| Compound | Space group | Case | Functional | Result |
|---|---|---|---|---|
| sphalerite-type CuF | - | - | r²SCANh | a-axis lattice constant 4.786 Å |
| SnP2S6 | R3 | cell and ions relaxed in r2SCAN+rVV10 | QSGW | calculated minimum vertical gap between the valence and conduction bands 3.13 eV |